Simulation summary

Q: What does r2SCAN+rVV10 give for SrPt3Cu2 (P6/mmm, No. 191)?
A: The crystal density is 12.89 g/cm³, the formation energy with respect to competing phases is -11 meV atom⁻¹, the atomisation energy per atom is 5.32 eV/atom and the density of states at the Fermi level is 0.47 per eV per atom.

Task: estimate the r2SCAN+rVV10 result for Sc2(SeO3)(SeO4)(TeO3) (P21/c, No. 14).
Answer: crystal density 4.11 g/cm³, formation energy with respect to competing phases 32 meV atom⁻¹ and atomisation energy per atom 4.92 eV/atom

Task: estimate the r2SCAN+rVV10 result for Gd3InO (Pm-3m, No. 221).
Answer: crystal density 8.98 g/cm³, formation energy with respect to competing phases -18 meV atom⁻¹, atomisation energy per atom 5.25 eV/atom and density of states at the Fermi level 0.39 per eV per atom

Task: estimate the DFT (r2SCAN) result for ScSeF (Cmcm, No. 63).
Answer: crystal density 4.33 g/cm³, formation energy with respect to competing phases 48 meV atom⁻¹ and atomisation energy per atom 5.42 eV/atom

Q: What does DFT (r2SCAN) give for Nd3Ni3Bi4 (I-43d)?
A: The crystal density is 10.09 g/cm³, the formation energy with respect to competing phases is 70 meV atom⁻¹ and the density of states at the Fermi level is 0.71 per eV per atom.

Task: estimate the DFT (r2SCAN) result for Ta5GeSi2 (I4/mcm).
Answer: crystal density 13.41 g/cm³, formation energy with respect to competing phases -21 meV atom⁻¹, atomisation energy per atom 7.23 eV/atom and density of states at the Fermi level 0.35 per eV per atom

Q: What does DFT (r2SCAN) give for ScNi3Zn9 (C2/m, No. 12)?
A: The crystal density is 7.57 g/cm³, the formation energy with respect to competing phases is -2 meV atom⁻¹, the atomisation energy per atom is 2.66 eV/atom and the density of states at the Fermi level is 0.38 per eV per atom.

Q: What does DFT (r2SCAN) give for BaAlH5 (Pmn21, No. 31)?
A: The crystal density is 2.86 g/cm³, the formation energy with respect to competing phases is 71 meV atom⁻¹ and the atomisation energy per atom is 2.84 eV/atom.